First-principles data

Q: What does HSE06 give for trigonal Ba5Cr5O14 [P-3m1]?
A: The net moment is 0.00 μB/atom.

Q: What does r²SCAN give for orthorhombic W2B3 [Imm2]?
A: The volume is 9.7 Å³/atom.

Task: estimate the the study of a defect (r2SCAN, against HSE06's band edges) result for Be in an interstitial position in orthorhombic La3GaO6 [Cmc2_1].
Answer: defect's formation energy in mid-gap, under the growth that favours it 0.85 eV and interstitial's formation energy in mid-gap, from its element -1.24 eV

Q: What does r²SCAN give for monoclinic NaAu4Ga2 [P2_1/c]?
A: The bulk modulus is 88 GPa.

Task: estimate the r²SCAN result for hexagonal LaMg6Ag4(10-11) [P-6m2].
Answer: surface energy 0.95 J/m2

Task: estimate the HSE06 with spin-orbit coupling where it matters, over all directions result for cubic Sn6SiO8 [F-43m].
Answer: mean electron mass 0.49 m_e

Task: estimate the r2SCAN+rVV10 result for triclinic CuZn16Sn15Sb16As16 [P1].
Answer: shear modulus 24 GPa and Young's modulus 64 GPa

Task: estimate the r2SCAN+U result for triclinic Cr8Hf7RuF48 [P-1] (remark: the magnetic order is undecided).
Answer: net moment 0.47 μB/atom